{"compound": "NaAu", "space_group": "Fm-3m", "method": "DFT-PBE", "density [g/cm^3]": 6.61, "E_hull (compound itself excluded from the hull) [meV atom⁻¹]": 189, "atomization energy per atom [eV per atom]": 2.20}
{"compound": "CrF3", "space_group": "R-3c", "method": "r²SCAN+U with spin-orbit coupling", "magnetic canting angle θ [°]": 4.68, "weak moment m_WFM per magnetic atom [μ_B]": 0.240}
{"compound": "LiNb4S8", "space_group": "R3m", "method": "r²SCAN, at 300 K with vibrations", "mean atomic volume at T = 300 K (r²SCAN, lattice vibrations included) [Å³/atom]": 19.86}
{"compound": "BaSrTi2O6", "space_group": "P4mm", "method": "DFT-r2SCAN", "formation enthalpy [eV per atom]": -3.42}
{"compound": "Ce5Fe2B6", "space_group": "R-3m", "method": "DFT-PBEsol", "f → unoccupied band transition energy within Hubbard-I [eV]": 1.3}
{"compound": "SrEu2BN3", "space_group": "P4/mmm", "method": "DFT-r2SCAN", "incompressibility [GPa]": 77}
{"compound": "Tl5Mo6Te8", "space_group": "Amm2", "system": "spin-paired calculation", "method": "DFT-r2SCAN", "average volume per atom [Å³/atom]": 31.6}
{"compound": "Na5LiO3", "space_group": "Amm2", "method": "DFT-PBE", "formation enthalpy [eV per atom]": -1.22}